Computed values

crystal; symmetry; system; functional; surface energy [J/m²]
Ag2InGaTe4; I-4; (110) surface; r2SCAN+rVV10; 0.62